DFT (PBEsol) run on Ta2WCN2 (space group P3m1) finished: DOS within ~0.4 eV of EF = 0.139 states/eV per atom
rVV10 run on Ta11CdS24 (space group P-62m) finished: DOS within ~0.4 eV of EF = 0.491 states/eV per atom
DFT (PBEsol) run on FeRh4Co (space group Pmmm) (remark: doubtful) finished: DOS within ~0.4 eV of EF = 1.336 states/eV per atom, near-EF spin polarization = -1.65 %, largest atomic spin magnetic moment = 2.476 μ_B
MN15-L run on L12 Pt3Sn (space group Pm-3m), Ca substituting for Sn, 1 in 8 finished: DOS within ~0.4 eV of EF = 0.404 states/eV per atom
DFT-LDA run on Mn2Ge (space group I4/mmm), (001) facet, 12.3 Å film finished: largest atomic spin magnetic moment = 4.085 μ_B
HSE06 hybrid DFT run on vacancy-ordered double perovskite cesium hexabromotellurate(IV) (space group Fm-3m), (111) facet, 12.6 Å film finished: electron affinity χ = 3.47 eV
SCAN+rVV10 run on HgZn2S2Se (space group P3m1), Tl substituting for Hg, 1 in 4 (remark: doubtful: the moment doesn't fit the electron count, so bands are partly filled on this k-mesh) finished: calculated largest spacing between adjacent energy levels near the Fermi level = 0.286 eV, calculated energy separation between the highest filled and lowest empty states = 0.000 eV
r2SCAN meta-GGA run on HfTi2Si2 (space group P4/mbm) finished: a = 6.887 angstrom, lattice constant c = 3.374 angstrom
r2SCAN+rVV10 run on Ba2FeBiO6 (space group I4/mmm), neutral V(O) center, 30-atom cell (remark: not the ground state) finished: DOS within ~0.4 eV of EF = 0.098 states/eV per atom, near-EF spin polarization = 62.85 %, total spin moment per cell = 11.03 μ_B, largest atomic spin magnetic moment = 3.338 μ_B
optPBE-vdW run on Mg4ZnCdO6 (space group Pm) finished: formation energy per atom = -2.39 eV atom⁻¹
DFT-LDA run on Cs4TeHI (space group I4mm), neutral Cs vacancy (next to 2 H), 35-atom cell finished: calculated largest spacing between adjacent energy levels near the Fermi level = 2.084 eV, calculated energy separation between the highest filled and lowest empty states = 0.000 eV
DFT (PBEsol) run on TaMn4Al3 (space group P4/mmm), (110) facet, 4.2 Å film finished: net magnetic moment μ = 1.12 μB per atom